DFT results

CaGa₄O₇ [C2/c], +2% biaxial strain in the (001) plane | PET-OMAD-S+D3(BJ) (machine-learned potential) | energy relative to the unstrained structure: 5.439 meV atom⁻¹ | average of the two in-plane principal stresses (tension taken as positive): 3.164 GPa
BaSi [Cmcm], at 1.5 GPa | r²SCAN | calculated energy gap: 0.00 eV
Na₃CuO₃ [P4₂/mnm] | LDA (remark: doubtful) | effective mass of electrons: 2.23 m_0
TaNbSe₅ [Imma] | PBEsol | DOS within ~0.4 eV of E_F: 0.479 states/eV per atom
LaZn2 [Imma] | PBEsol | DOS within ~0.2 eV of E_F: 0.812 states/eV per atom
Ti₃C₂Sn [P6₃/mmc], on the lattice of Ti3C2Ge | LDA (VWN) | DOS within ~0.4 eV of E_F: 0.305 states/eV per atom
YSc₂N₃ [I4/mmm], -2.25% biaxial strain in the (110) plane, other dimensions held | CHGNet 0.3.0 (machine-learned potential) | energy relative to the unstrained structure: 16.45 meV atom⁻¹ | average of the two in-plane principal stresses (tension taken as positive): -9.504 GPa
InCr3O4Cl4, sheet, +0.75% biaxial strain in its plane | PBE (remark: doubtful) | CBM depth below vacuum: 4.64 eV